Calculations on monoclinic Ag₂HfF₇ (space group C2/c) with DFT-r2SCAN yield a 11 component of the elastic stiffness tensor in Voigt notation of 206 GPa, a 12 component of the elastic stiffness tensor in Voigt notation of 88.2 GPa, a 13 component of the elastic stiffness tensor in Voigt notation of 40.5 GPa, a 22 component of the elastic stiffness tensor in Voigt notation of 125 GPa, a 23 component of the elastic stiffness tensor in Voigt notation of 43.3 GPa and a 33 component of the elastic stiffness tensor in Voigt notation of 103 GPa.
Calculations on monoclinic LaScGeO₅ (space group C2/c) with r2SCAN shifted to the HSE06 gap yield an index of refraction at 589 nm along a principal axis tilted 7° from a of 1.88, a principal refractive index at 589 nm (axis nearly normal to the ab plane) of 1.94 and a refractive index n along [010] at λ = 589 nm of 1.97.
With DFT-r2SCAN, we obtain for monoclinic Sr₂Ni₂Zn₃ (space group C2/m) a Ni 3d orbital occupancy per atom of 9.1, an occupied Ni 3d band centre relative to EF of -1.52 eV, a Zn 3d orbital occupancy per atom of 10 and an occupied Zn 3d band centre relative to EF of -7.28 eV.
Calculations on Y2Pd3CuGa4 (space group P-4m2) with DFT-r2SCAN yield an average net Bader charge per Y atom of 1.79 e, an average net Bader charge per Pd atom of -1.16 e, an average net Bader charge per Cu atom of -0.34 e and an average net Bader charge per Ga atom of 0.06 e.